| Formula | Symmetry | System | Functional | Result |
|---|---|---|---|---|
| gamma-molybdenum monocarbide | - | Cᵢ⁰ center, 36-atom cell | LDA | density of electronic states g(E) within roughly 0.4 eV on either side of the Fermi level 0.213 states/eV per atom |
| hafnium tungsten oxide HfWO₄ | #47 | (010) slab, 17.1 Å film | PBEsol | density of electronic states g(E) within roughly 0.2 eV on either side of the Fermi level 0.635 states/eV per atom |
| HfSiC₂ | #156 | (112̄0) slab, 10.1 Å film | HSE06@PBE | calculated Eg (direct) 2.043 eV |
| NiCu₂ intermetallic | #225 | (110) slab, 5.6 Å film | LDA | specific surface energy 1.73 J/m^2 |